Calculated properties

AsIn2N (P-4m2), (001) plane strained biaxially by -2.4% by DFT (PBEsol) (remark: doubtful) → ρ(300 K) 151.4 uOhm cm
Bi4As2SeS3 (Cm) by DFT (r2SCAN) (remark: doubtful) → electron effective mass m* 0.21 m_0
MgScCu (P-62m) by DFT (r2SCAN) → density of electronic states g(E) within roughly 0.2 eV on either side of the Fermi level 0.846 states/eV per atom
As2CsCu3K2 (R-3m), 4 GPa by EV93 → calculated energy gap 0.88 eV
B2 RuSi by LAK → density of electronic states g(E) within roughly 0.2 eV on either side of the Fermi level 0.107 states/eV per atom
NTaTi (P31m) by DFT (r2SCAN) → density of electronic states g(E) within roughly 0.2 eV on either side of the Fermi level 0.362 states/eV per atom
CdAsS2Br (C2/m) by vdW-DF → V/N 25.9 Å³ per atom
Pd7V (I4/mmm), [110] axis strained uniaxially by -1% by HISS → V/N 14.5 Å³ per atom